{"formula": "bare rutile SnO2(110)", "case": "surface Sn atom (bonded to 5 O, and to Cl of the adsorbate; 1.3 Å below the adsorbate-free surface's top heavy atom) beside reacted SiMe3Cl (split into C3H9Si (on O) and Cl (on Sn)), coverage 0.78 per nm²", "xc": "r2SCAN ΔSCF on r2SCAN+rVV10 geometries", "remark": "its lab check passed, but had no case like this; other products may be lower; less sure, as electrons probably drifted into a level that the hole pulls down", "Sn 3d5/2 binding energy shift relative to the substrate peak [eV]": 0.22, "final-state term of ΔE_B(Sn 3d5/2) relative to the substrate peak [eV]": 0.08}
{"formula": "hydroxylated wurtzite ZnO(0001), with 5.6 bridging OH per nm²", "case": "Sn atom (in C3H9Sn; bonded to 3 C, and to O of the surface) of the adsorbed product of the step O-H* + SnMe4 → O-SnMe3* + CH4, coverage 0.92 per nm²", "xc": "HSE06 ΔSCF on r2SCAN+rVV10 geometries", "remark": "not checked against measurements; the slab has an unscreened polarization field; the product may have lower forms", "core-level Sn 3d5/2 binding-energy shift (relative to Sn bonded to 4 C in gaseous SnMe4) [eV]": -1.28}
{"formula": "clean CoSi2(111) with the surface stacking sequence Si/Co/Si", "case": "Sn atom (bonded to 2 Cl, and to Si of the surface) of intact adsorbed SnCl4, coverage 0.91 per nm²", "xc": "PBEsol ΔSCF on r2SCAN+rVV10 geometries", "remark": "not checked against measurements; partly dissociated, with a bond stretched by over 18%; at best metastable, as a reacted form is lower", "XPS chemical shift of Sn 3d5/2 vs. Sn bonded to 4 Cl in SnCl4(g) (adsorbate-free surface work function added) [eV]": -3.47}
{"formula": "am-InGaZnO4 with a surface OH concentration of 6.9 per nm²", "case": "Sn atom (in Br2HOSn; bonded to O and 2 Br, and to 3 O of the surface) of the adsorbed product of the step O-SnBr3* + H2O → O-SnBr2(OH)* + HBr (earlier: SnBr4 binds at O-H and loses Br as HBr), coverage 0.86 per nm²", "xc": "HSE06 ΔSCF on r2SCAN+rVV10 geometries", "remark": "not checked against measurements; one small patch, and a learned potential made the glass; the surface is metastable, as it has a lower form; the product may have lower forms", "Sn 3d5/2 CLS relative to Sn coordinated to 4 Br in an isolated SnBr4 molecule [eV]": -2.60}
{"formula": "(101) surface of α-cristobalite SiO2 with a single-silanol density of 4.9 nm⁻²", "case": "Sn atom (bonded to 2 Cl, and to O of the surface) of intact adsorbed SnCl2, coverage 0.61 per nm²", "xc": "HSE06 ΔSCF on r2SCAN+rVV10 geometries", "remark": "not checked against measurements", "Sn 3d5/2 CLS relative to Sn coordinated to 2 Cl in an isolated SnCl2 molecule [eV]": -1.04}
{"formula": "bare (111)-oriented aluminum surface", "case": "Sn atom (in C6H18N3Sn; bonded to 3 N, and to 2 Al of the surface) of reacted Sn(NMe2)4 (split into C6H18N3Sn (on Al) and C2H6N (on Al)), coverage 0.91 per nm²", "xc": "RPBE ΔSCF on r2SCAN+rVV10 geometries", "remark": "not checked against measurements; other products may be lower", "core-level Sn 3d5/2 binding-energy shift (relative to Sn bonded to 4 N in gaseous Sn(NMe2)4, after adding the adsorbate-free surface's work function) [eV]": -2.38}